LiFe6Ge4 [R-3m] by GGA-PBE => ΔH_f -0.18 eV per atom
Mg2O6V3 [C2/m] by r2SCAN+rVV10 => ΔH_f -2.74 eV per atom
BaSrS4 [C2/m] by r2SCAN+rVV10 => ΔH_f -1.59 eV per atom
BInSe5Sr2 [Pmc2_1] by r²SCAN => ΔH_f -1.27 eV per atom